* a Ge dangling bond (backed by three O) near the interface of GeO2 on Ge(001), 3.7 Å into the amorphous GeO2 from interface 2, total charge 0, reaction: Ge• + H2O → Ge-OH + H: LC-ωPBE (remark: one path at one site in one model; the released atom ends up bonded, not free; not checked against measurements) energy of the transition state with respect to the neutral dangling bond plus free H2O 1.58 eV, final-state energy relative to the isolated neutral dangling bond and gas-phase H2O -0.04 eV
* dangling bond on a Si atom bonded to three O atoms, near the interface of nitrided SiO2 on Si0.75Ge0.25(110) strained to Si, 6.1 Å into the amorphous SiO2 from interface 1, total charge 0, reaction: Si• + H2O → Si-OH + H: HISS (remark: one path at one site in one model; the bonds that change differ from those named; only one step of a longer route, starting from an intermediate; not checked against measurements) energy of the transition state with respect to the neutral dangling bond plus free H2O 0.45 eV
* Si dangling bond bonded to two O atoms and one Si atom near the interface between SiO2 and Si(111), 1.4 Å into the amorphous SiO2 from interface 1, total charge 0, reaction: Si• + H2O → Si-OH + H: HISS (remark: one path at one site in one model; the bonds that change differ from those named; the released atom ends up bonded, not free; an end point may not be fully relaxed; only one step of a longer route, starting from an intermediate; not checked against measurements) energy of the transition state with respect to the neutral dangling bond plus free H2O -0.26 eV
* a Ga dangling bond (backed by three As) near the interface of HfO2 on GaAs(110), 1.0 Å into the GaAs from interface 1, the upper (110) face of GaAs against HfO2, total charge 0, reaction: Ga• + H2O → Ga-OH + H: HISS (remark: one path at one site in one model; the released atom ends up bonded, not free; may include a change elsewhere in the stack; not checked against measurements) energy of the transition state with respect to the neutral dangling bond plus free H2O 0.91 eV, final-state energy relative to the isolated neutral dangling bond and gas-phase H2O -0.34 eV
* a Ga dangling bond (backed by three N) near the interface of HfO2 on GaN(0001), 0.7 Å into the GaN from interface 1, the Ga face, (0001), of GaN against HfO2, total charge 0, reaction: Ga• + H2O → Ga-OH + H: RPBE (remark: one path at one site in one model; the released atom ends up bonded, not free; a doubtful saddle; no saddle lies above both ends; not checked against measurements) energy of the transition state with respect to the neutral dangling bond plus free H2O 1.16 eV